Simulation summary

[r2SCAN ΔSCF on r2SCAN+rVV10 geometries] a-HfO₂ functionalized with OH at 6.7 groups/nm², surface Hf atom (bonded to 6 O, and to N of the adsorbate; 3.2 Å below the adsorbate-free surface's top heavy atom) beside intact adsorbed HNEtMe, coverage 0.84 × 10¹⁴ cm⁻² (remark: its lab check passed, but had no case like this; one small patch, and a learned potential made the glass; less sure for a transition metal in a compound): core-level Hf 4f7/2 binding-energy shift (relative to the substrate's own line) = 0.21 eV, initial-state part of the Hf 4f7/2 shift (relative to the substrate's own line) = 0.16 eV, final-state (screening) part of the Hf 4f7/2 shift (relative to the substrate's own line) = 0.05 eV